Calculated properties

formula	space group	system	theory	result	expt.
Ca-Pt-Al-Cd compound Ca$_4$Pt$_4$AlCd	Pmmn, no. 59	(2+2) SL	r²SCAN-L	calculated VBM–CBM gap 0.00 eV	-
vanadium molybdenum silicide V$_3$Mo$_3$Si$_2$	R32, no. 155	(1+1) SL	DFT-PBEsol	E$_f$ -0.54 eV/atom	-
barium strontium nickel sulfide BaSrNi$_2$S$_6$	P-6m2, no. 187	(1+1) SL	PET-OMat-S (machine-learned potential)	V/N 21.2 Å³/atom	-
copper tin bismuth antimonide Cu$_4$Sn$_2$BiSb	P-6m2, no. 187	(1+1) SL	vdW-DF-cx	N(E) within ~0.4 eV of E$_F$ 0.385 states/eV per atom	-
Zr-V-W compound Zr$_2$V$_3$W	R-3m, no. 166	-	r²SCAN+rVV10	N(E) within ~0.4 eV of E$_F$ 1.355 states/eV per atom	-
TaTiMn4B2	Amm2	1 + 1 superlattice	MACE-MPA-0 (machine-learned potential)	Voigt–Reuss–Hill shear modulus 118.0 GPa; VRH Young's modulus 300.3 GPa; ω$_{max}$(Γ) of the simulation cell 540.1 cm⁻¹; Poisson's ratio from the Hill-averaged bulk and shear moduli 0.272; longitudinal wave speed c$_L$ in a polycrystal 6.500 km/s; shear sound speed (polycrystalline) 3.638 km/s	-
Ca2MoSeO8	I-4	1 + 1 superlattice	DFT-HSE06	calculated VBM–CBM gap 5.54 eV	-
Ni2BC	Amm2	3 + 3 superlattice	MS-B86bl	N(E) within ~0.4 eV of E$_F$ 0.460 states/eV per atom	-
KScO2	P63/mmc	-	DFT-r2SCAN	V/N 13.7 Å³/atom	-
Ta2MoWN2	P21/m	2 + 2 superlattice	DFT-PBEsol	V/N 12.2 Å³/atom	-
face-centered tetragonal indium	-	-	DFT-r2SCAN	N(E) within ~0.4 eV of E$_F$ 0.454 states/eV per atom; C$_{11}$ 36.87 GPa; C$_{12}$ 45.71 GPa; C$_{13}$ 41.11 GPa; C$_{33}$ 39.12 GPa; C$_{44}$ 2.92 GPa	C11 45.2 GPa (tetragonal, single crystal), C12 40 GPa (single crystal), C13 41.2 GPa (tetragonal, single crystal), C33 45.15 GPa (bct, single crystal, 300 K), C44 6.55 GPa (single crystal, 293 K)
Ta-W-Al compound Ta$_2$WAl	P4/mmm, no. 123	-	DFT-HSE06	E$_f$ -0.18 eV/atom	-
Al$_2$Au$_2$Ni$_2$ZrHf	P3m1, no. 156	(1+1) SL	DFT-r2SCAN	V/N 16.3 Å³/atom	-
lanthanum vanadium nitride LaVN$_2$	P4/mmm, no. 123	-	PET-OMat-S (machine-learned potential)	E$_f$ -1.20 eV/atom	-
Nb-Mo-W compound NbMoW$_6$	Pmmm, no. 47	(1+1) SL	PET-OMat-S (machine-learned potential)	E$_f$ -0.03 eV/atom	-
Li3AgH4Se4	P2	-	DFT-HSE06	V/N 19.0 Å³/atom	-